Calculated properties

MACE-MPA-0 (machine-learned potential) run on WSeTe [P-6m2], As substituting for Se, 1 in 8 (remark: doubtful: it includes the strain energy of another functional's geometry) finished: substitutional energy = 1.26 eV
rev-vdW-DF2 run on Pd2Se3S [P21, no. 4], I substituting for S, sublattice concentration 1/4 finished: substitutional energy = 0.74 eV
GGA-PBEsol run on Mg4SiGe [P4/mmm], Li substituting for Mg, 1 in 16 (remark: doubtful: it includes the strain energy of another functional's geometry) finished: substitutional energy = 0.14 eV
MACE-MPA-0 (machine-learned potential) run on Al3BN4 [Cmc21, no. 36], Si substituting for B, sublattice concentration 1/8 finished: substitutional energy = -0.99 eV
MACE-MPA-0 (machine-learned potential) run on GaAl3N4 [Pm, no. 6], O substituting for N (site 2 of 4), sublattice concentration 1/16 finished: substitutional energy = -1.97 eV
GGA-PBE run on CdZn2S2Se [Imm2], Cl substituting for Se, 1 in 5 finished: substitutional energy = 0.74 eV
PET-OMat-S (machine-learned potential) run on In4PAs3 [R3m, no. 160], C substituting for As (site 1 of 3), sublattice concentration 1/12 finished: substitutional energy = 3.11 eV
GGA-PBEsol run on CaCu2SnSe4 [I-4, no. 82], Zn substituting for Cu (site 1 of 2), sublattice concentration 1/8 finished: substitutional energy = -0.41 eV